{"formula": "RaAlInTe4", "sg": "I222", "xc": "r2SCAN meta-GGA", "lowest zone-center optical phonon frequency (negative if imaginary) [1/cm]": 24.75}
{"formula": "RuOsSb4", "sg": "P2/m", "xc": "r2SCAN meta-GGA", "lowest zone-center optical phonon frequency (negative if imaginary) [1/cm]": 96.64}
{"formula": "iodyl fluoride", "sg": "Cc", "case": "+1% biaxial strain in the (010) plane", "xc": "PBEsol+D3(BJ)", "remark": "doubtful: this method may have relaxed the cell to another structure than the given one", "lowest zone-center optical phonon frequency (negative if imaginary) [1/cm]": 85.79}
{"formula": "InCuSiS4", "sg": "I-4", "case": "+1% biaxial strain in the (001) plane, other dimensions held", "xc": "r2SCAN+D4", "lowest zone-center optical phonon frequency (negative if imaginary) [1/cm]": 84.47, "relative permittivity εr (electronic contribution, averaged over directions)": 6.220, "orientationally averaged refractive index in the long-wavelength limit": 2.494}